chalcopyrite CuAlS2 (space group I-42d) (+3% biaxial strain in the (110) plane) was studied in r²SCAN, where its E(ε) − E(0) equals 16.34 meV/atom and its half-trace of the in-plane stress tensor (compression negative) equals 4.649 GPa.
Within BEEF-vdW, 4H-zinc monosulfide (space group P6_3mc) (-0.5% uniaxial strain along [0001]) is found to have an E(ε) − E(0) of 0.230 meV/atom and a tension-positive uniaxial stress of -0.567 GPa.
Ag3CuCl4 (silver copper chloride) (space group I-42m) (+1.2% biaxial strain in the (100) plane) was studied in GGA-PBEsol, where its E(ε) − E(0) equals 0.211 meV/atom and its half-trace of the in-plane stress tensor (compression negative) equals 0.121 GPa.
Al3P2As (space group P3m1) (+1.5% uniaxial strain along [1-100]) was studied in r²SCAN, where its E(ε) − E(0) equals 1.942 meV/atom and its tension-positive uniaxial stress equals 1.964 GPa.
Within PET-OMAD-S+D3(BJ) (machine-learned potential), Cs2TlCl3 (cesium thallium chloride) (space group Immm) (+1.5% biaxial strain in the (001) plane) is found to have an E(ε) − E(0) of 1.423 meV/atom and a half-trace of the in-plane stress tensor (compression negative) of 0.420 GPa.
Sn3Si5GeC3 (space group Cm) (-1.5% biaxial strain in the (001) plane) was studied in r²SCAN, where its E(ε) − E(0) equals 6.675 meV/atom and its half-trace of the in-plane stress tensor (compression negative) equals -4.010 GPa.
NaLuS2 (space group R-3m) (+1.5% biaxial strain in the (0001) plane) was studied in PET-MAD-S 1.6 (machine-learned potential), where its E(ε) − E(0) equals 3.925 meV/atom and its half-trace of the in-plane stress tensor (compression negative) equals 1.908 GPa.
the Cu-Ni-Sn compound Cu3Ni3Sn2 (space group Fmmm) (+1.5% biaxial strain in the (100) plane) was studied in GGA-PBEsol (remark: doubtful), where its E(ε) − E(0) equals 2.684 meV/atom.
Within rMS-RPBEl, LaPtSn (space group P-6m2) (-2.4% biaxial strain in the (11-20) plane) (remark: doubtful) is found to have an E(ε) − E(0) of 7.992 meV/atom.
Within Stillinger-Weber (force field), zinc-blende CdTe (space group F-43m) (-1% biaxial strain in the (111) plane) is found to have an E(ε) − E(0) of 1.751 meV/atom and a half-trace of the in-plane stress tensor (compression negative) of -0.835 GPa.
digallium pentatelluride (Ga2Te5) (space group I4/m) (+1.2% biaxial strain in the (001) plane) was studied in GGA-PBEsol, where its E(ε) − E(0) equals 0.879 meV/atom and its half-trace of the in-plane stress tensor (compression negative) equals 0.521 GPa.
Within GGA-PBEsol, CuPt-ordered In0.5Ga0.5P (+3% biaxial strain in the (10-10) plane, other dimensions held) is found to have an E(ε) − E(0) of 20.36 meV/atom and a half-trace of the in-plane stress tensor (compression negative) of 4.707 GPa.
ordered MgSn0.5Ge0.5N2 (space group Pmn2_1) (-1.5% uniaxial strain along [100]) was studied in LDA, where its E(ε) − E(0) equals 2.279 meV/atom and its tension-positive uniaxial stress equals -4.010 GPa.
Within MACE-MPA-0 (machine-learned potential), AgF2H (space group P63/mmc) (+4.5% shear strain between [1-100] and [0001]) is found to have an E(ε) − E(0) of -0.086 meV/atom and a shear stress of -0.041 GPa.
rhombohedral tetraaluminium tricarbide (+2% biaxial strain in the (10-10) plane, other dimensions held) was studied in PET-OMAD-S (machine-learned potential), where its E(ε) − E(0) equals 10.67 meV/atom and its half-trace of the in-plane stress tensor (compression negative) equals 7.130 GPa.
Within LDA, NaScAg2Cl6 (space group R3) (+1.5% biaxial strain in the (0001) plane) is found to have an E(ε) − E(0) of 1.433 meV/atom and a half-trace of the in-plane stress tensor (compression negative) of 0.711 GPa.
Sr3Sc2O6 (strontium scandium oxide) (space group I4/mmm) (+1.2% biaxial strain in the (001) plane) was studied in rigid-ion Morse (force field), where its E(ε) − E(0) equals 3.846 meV/atom and its half-trace of the in-plane stress tensor (compression negative) equals 3.232 GPa.
MgAg2TiSe4 (space group I-4) (+0.75% shear strain between [110] and [001]) was studied in LDA, where its E(ε) − E(0) equals 0.060 meV/atom and its shear stress equals 0.097 GPa.
Within LDA, 3R-molybdenum(IV) selenide (space group R3m) (-1.2% biaxial strain in the (0001) plane) is found to have an E(ε) − E(0) of 4.239 meV/atom and a half-trace of the in-plane stress tensor (compression negative) of -2.872 GPa.
the Ti-Nb-V-Zn compound Ti6Nb2VZn3 (space group Cmmm) (+2.4% biaxial strain in the (001) plane) was studied in PET-OMat-S (machine-learned potential), where its E(ε) − E(0) equals 4.032 meV/atom and its half-trace of the in-plane stress tensor (compression negative) equals 1.873 GPa.
Within r²SCAN, tin(IV) oxide (SnO2) (space group Pbca) (+1.5% biaxial strain in the (001) plane, other dimensions held) is found to have an E(ε) − E(0) of 6.364 meV/atom and a half-trace of the in-plane stress tensor (compression negative) of 5.393 GPa.
Within r²SCAN, B2NP (space group Pmc2_1) (-1.2% biaxial strain in the (100) plane) is found to have an E(ε) − E(0) of 5.460 meV/atom and a half-trace of the in-plane stress tensor (compression negative) of -8.197 GPa.
Within MACE-MPA-0 (machine-learned potential), TiCrNiAl (space group F-43m) (-1.2% uniaxial strain along [001]) is found to have an E(ε) − E(0) of 0.973 meV/atom and a tension-positive uniaxial stress of -1.997 GPa.
Within GGA-PBEsol, CsAcSeTe (space group R3m) (-0.8% uniaxial strain along [0001]) is found to have an E(ε) − E(0) of 0.279 meV/atom and a tension-positive uniaxial stress of -0.274 GPa.